crystal; system; theory; remark; min(a, b, c) [Å]; median cell edge length [Å]; largest lattice constant [Å]; volume per f.u. [Å³]; maximum displacement d_max from ideal sites [Å]
α-PbO2-type TiO2 with 1 Be for Ti and 2 Sb for Ti in 16 formula units; lowest arrangement found, stress-free, space group P1; r²SCAN+rVV10; "not checked against measurements; the α-PbO2-type cell is partly reconstructed; the α-PbO2-type cell's phonons weren't tested"; 4.552; 4.911; 5.525; 30.88; 1.23